InGaZnO4 in the amorphous state, Ga atom (bonded to 4 O; 2.85 Å from the defect) at interstitial H (charge -1; as H on metal; nearest metals Ga at 1.6 Å, Zn at 1.8 Å, Ga at 2.9 Å, In at 3.0 Å and Ga at 3.2 Å) | r²SCAN (remark: such values missed their lab check; a learned potential made the glass; usually not the lowest form at this charge) | ⁷¹Ga QCC (C_Q) -14.0 MHz | asymmetry parameter of the nuclear quadrupole interaction 0.54